Compound, Case, Functional, Remark, Reactant adsorption energy (negative if bound) [eV], ΔE_rxn with reactants and products at infinite separation [eV], Reaction energy from separated reactants to adsorbed products [eV], E_des of the gaseous product [eV]
"Si(100)-(2×1), with one NH2 and one H on each dimer, and every NH2 on the same side of the row", "etch step (*Si)2(*SiH)Si(NH2) + H2O(g) → (*Si)2(*SiH)Si(OH) + NH3(g) (H2O replacing NH2), 1.18 nm² cell", rev-vdW-DF2//r2SCAN+rVV10, not checked against measurements, -0.52, -0.41, -0.57, 0.16